Simulation summary

ωB97M-V/C-PCM//B3LYP-D4 gives the breaking of the Si–N bond by aqueous HF plus H3O⁺ in a Si(OSiH3)2(OH)-NHSiH3 cluster representing silicon oxynitride (3 more waters included explicitly, 1 mol dm⁻³ etchant with its components already associated, proceeds associatively) (remark: this method missed its lab check; the change with temperature is unreliable; ωB97M-V's Si-N barriers are far below those from measured etch rates) a log10 of the Eyring rate per bond in s⁻¹ (80 °C, 1 mol/L of preassociated etchant) of 7.8.
HSE06 + transition-state theory with a kT/h prefactor gives a dangling bond of N3≡Si• type near the Si3N4 interface with both polar faces of GaN (1.0 Å into the amorphous Si3N4 from interface 2, the N face, (000-1), of GaN against Si3N4, total charge 0, reaction: Si• + H2 → Si-H + H) (remark: one path at one site in one model; not checked against measurements) a log10 of the zero-point-corrected forward rate per second (at 125 °C) of 7.6 and a log10 of the zero-point-corrected forward rate per second (at 400 °C) of 10.0.
rev-vdW-DF2 predicts that 2-atom Mn cluster supported on α-cristobalite SiO2(101) with a single-silanol density of 4.9 nm⁻² (most stable structure located, not reacted with the substrate) (remark: the same calculation in r2SCAN+rVV10 missed its lab check) has a binding energy per atom against isolated adatoms (positive if bound) of 0.27 eV, an energy to detach one atom as an isolated adatom of 0.53 eV and a binding energy per atom against free atoms (positive if bound) of 0.65 eV.
PBEsol predicts that zincblende GaN with 33.3% Er cation substitution (fully relaxed, single Ga32Er16N48 SQS) (remark: not checked against measurements) has a lattice constant a of 4.722 Å.
r2SCAN ΔSCF on r2SCAN+rVV10 geometries predicts that an O atom (bonded to Al and 2 Ru of the surface) of adsorbed atomic O on RuAl(110) (clean surface) (adsorption density 1.00 nm⁻²) (remark: not checked against measurements) has a core-level O 1s binding-energy shift (relative to O bonded to 2 H in gaseous H2O, after adding the adsorbate-free surface's work function) of -5.34 eV, an initial-state part of the O 1s shift (relative to O bonded to 2 H in gaseous H2O, after adding the adsorbate-free surface's work function) of 0.71 eV and a final-state (screening) part of the O 1s shift (relative to O bonded to 2 H in gaseous H2O, after adding the adsorbate-free surface's work function) of -6.05 eV.
r2SCAN predicts that C on S's site next to Ti on Mo's site in 2H-MoS2 (P63/mmc) (2H polytype, at the measured lattice, charge -1, Cs symmetry, local vibrational mode: the highest of 3) has an isotope shift of the harmonic wavenumber (¹³C in place of ¹²C at the defect's C) of -22.0 cm-1.
HISS gives fluorine substituting for oxygen in amorphous indium gallium zinc oxide (In:Ga:Zn = 2:1:1) (O site, d(Ga–O) = 1.83, 1.84 Å and d(Zn–O) = 2.03 Å in the defect-free cell) (remark: a learned potential made the glass; not checked against measurements; one site in one model; includes a lasting rearrangement of the glass) a transition level below conduction band (+1/-1) of -0.64 eV.
r2SCAN+rVV10//rev-vdW-DF2 gives H loss from CH3NH2* to give CH2NH2* and H* on the N-terminated (10-11) facet of epsilon-TaN (remark: not checked against measurements) a reaction energy (each species adsorbed separately) of -0.79 eV.
RPBE gives germanium (Fd-3m) (under (001)[100] shear, all other stress components relaxed) (remark: the same calculation in r2SCAN missed its lab check) an ideal shear strength (first peak of the true stress) of 8.33 GPa.
r2SCAN+rVV10 predicts that the etch step (*Si)2(*SiH)Si(OH) + H2O(g) + H2O(g) → (*Si)(*SiH)Si(OH)2 + *SiH + H2O(g) (H2O breaking the Si-Si back bond, with a second H2O as the proton's relay) on Si(100)-(2×1), with one H on each dimer atom (1.18 nm² cell) has a lower bound on the transition state's imaginary frequency of 602 cm-1.
scalar-relativistic r2SCAN gives an isolated neutral V–La atom pair (Φ = V/VC, with VC the bare-nucleus Coulomb repulsion, lowest electronic state found) (remark: not checked against measurements; r2SCAN's free V atom has a configuration that isn't the lowest in CCSD(T); r2SCAN's free La atom has a configuration that isn't the lowest in CCSD(T)) a screening function (1.6 Å apart) of 0.000588, a screening function (1.8 Å apart) of 6.24e-05, a screening function (2 Å apart) of -0.000151 and a screening function (2.2 Å apart) of -0.000229.
r2SCAN+rVV10 predicts that the reaction ZnEt2 → ZnEt* + Et* (dissociative adsorption) on pristine Mo(110) surface (in-plane supercell area 1.12 nm²) has a zero-point correction to the adsorption energy before reaction of -0.04 eV and a zero-point correction to the reaction energy (from the separated reactants to the product) of -0.06 eV.
r2SCAN+rVV10 predicts that wurtzite AlN alloyed with In at 16.7% of the cation sites ((0001) film, +1% biaxial strain, Al40In8N48 SQS cell, homogeneous polarization switching via the h-BN-like structure) has a mean travel of the anions relative to the cations of 1.182 Å and an effective charge of an anion over its travel of -3.00 e.
scalar-relativistic r2SCAN gives an isolated neutral Ta–Pt atom pair (lowest electronic state located, positive if the negative end points away from Pt) a dipole moment (1.6 Å apart) of -0.21 D, a dipole moment (1.8 Å apart) of -0.79 D and a dipole moment (2 Å apart) of -1.41 D.
DD-PBE0 gives interstitial H in non-crystalline Ga-Zn oxide of metal ratio Ga:Zn = 1:5 (EF at CBM, ½H2 as reference state, 150-atom structure no. 3) (remark: a learned potential made the glass; not checked against measurements) a formation energy at the most stable site (charge +1) of -0.23 eV, a formation energy at the most stable site (charge -1, counting only the hydride at -1) of -0.01 eV and a formation energy at the most stable site (charge -1, as a hydroxyl beside two trapped electrons) of -0.19 eV.
rev-vdW-DF2//r2SCAN+rVV10 gives BuNH2 adsorbed on hydroxylated monoclinic HfO2(-111), with 2.3 terminal OH and 2.3 bridging OH per nm² (molecular adsorption, coverage 0.76 nm⁻²) (remark: not checked against measurements) an adsorption energy (negative if bound) of -1.53 eV.
r2SCAN+rVV10 gives one Al atom on a free-standing 1H-WS2 sheet with a WS3 vacancy complex cut from the top side, three S neighbours of the missing W being absent (at the saddle point for penetration through the sheet) a height above the sheet's mid-plane of -2.06 Å, a Bader charge of Al of 1.16 e, a Hirshfeld moment of Al of 0.43 μB, a net spin moment of 1 μB, a shortest Al-S distance of 2.31 Å and a shortest Al-W distance of 2.95 Å.
LAK on r2SCAN geometries predicts that a Zn atom (bonded to 5 O; 3.25 Å from the defect) at an O vacancy holding one H (charge -1; as H on metal; the missing O was bonded to 2 Ga and 2 Zn; nearest metals Zn at 1.9 Å, Ga at 2.1 Å, Ga at 2.1 Å, Zn at 2.2 Å and Zn at 3.2 Å) in amorphous Ga-Zn mixed oxide with a molar Ga-to-Zn ratio of 1:1 (remark: such values missed their lab check; a learned potential made the glass; metals trap two of the electrons, and in HSE06 such forms are almost never as stable as charge +1) has a quadrupole coupling C_Q of ⁶⁷Zn of -15.9 MHz.
ωB97M-V//ωB97X-D3(BJ) gives the gas-phase dissociation Mo(OEt)⁺ → Mo⁺ + OEt (remark: not checked against measurements; a structure keeps a stray imaginary mode) a dissociation energy at 0 K of 2.89 eV.
LAK ΔSCF on r2SCAN geometries gives a random atom in low-density amorphous InGaZnO4 (5.53 g/cm³) (defect-free) (remark: not checked against measurements; a learned potential made the glass) a core-level O 1s binding-energy shift (relative to its element's mean in the defect-free film, mean over 64 sites) of 0.01 eV, a core-level O 1s binding-energy shift (relative to its element's mean in the defect-free film, lowest of 64 sites) of -0.83 eV, a core-level O 1s binding-energy shift (relative to its element's mean in the defect-free film, highest of 64 sites) of 0.87 eV, a scatter (1σ) of the core-level O 1s binding-energy shift (over 64 sites) of 0.36 eV, a core-level O 1s binding-energy shift (relative to its element's mean in the defect-free film, mean over the 5 sites where it's bonded to 2 Ga and 1 Zn) of 0.18 eV and a core-level O 1s binding-energy shift (relative to its element's mean in the defect-free film, mean over the 5 sites where it's bonded to 1 Ga and 2 Zn) of -0.22 eV.
r2SCAN on r2SCAN+rVV10 geometries gives a surface Ru atom (bonded to 9 Ru, and to O and C of the adsorbate; level with the adsorbate-free surface's top heavy atom; one of 2 alike) beside the adsorbed product of the step Ru(dmbd)(CO)3 → Ru(dmbd)(CO)2* + CO* (dmbd = 2,3-dimethylbutadiene) on bare Ru(0001) surface (adsorption density 0.99 nm⁻²) (remark: the product may have lower forms) a Bader charge of Ru (ground state) of 0.18 e and a Bader charge of Ru (with the core hole, counting its charge) of -0.11 e.
r2SCAN + harmonic transition-state theory gives O-vacancy defect near the interface of an amorphous ZrO2 film on amorphous SiO2 (1.2 Å into the amorphous ZrO2 from interface 1, total charge +1, reaction: H in the O vacancy → the vacancy + H on a nearby anion) (remark: one path at one site in one model; an end point may not be fully relaxed; may include a change elsewhere in the stack; more than one step, with one saddle converged; the path dips below its start; only H's modes are counted; no tunnelling; not checked against measurements) a kinetic isotope effect on the forward rate, hydrogen over deuterium (at 125 °C) of 1.7 and a kinetic isotope effect on the forward rate, hydrogen over deuterium (at 400 °C) of 1.5.
rev-vdW-DF2 predicts that the reaction RhCl(CO)2* + B* → Rh(CO)2* + BCl* on Rh(111) precovered with 23.8 B per nm² (1.01 nm² cell) (remark: this method missed its lab check on clean surfaces' barriers; the surface itself rearranges; an adsorbed state may be short-lived; it may split as it lands; the layer has a lower arrangement that the search missed; the barrier may be too high, as the path starts above the reactants' lowest state; the layer rearranges into a lower form than its reference) has an activation barrier from the separately adsorbed reactants of 1.92 eV.
LAK + a wind-force scattering model gives the jump of one solute Si atom into a neighboring Ta vacancy in tantalum (Im-3m) (jump distance 2.86 Å, fractional displacement (0.5, 0.5, 0.5)) (remark: the same calculation in r2SCAN missed its lab check; its sign is often wrong in transition metals) an electron-wind coefficient K, the wind's effective charge times the resistivity (negative if pushed along the electron flow) (current along the jump) of 94 μΩ cm.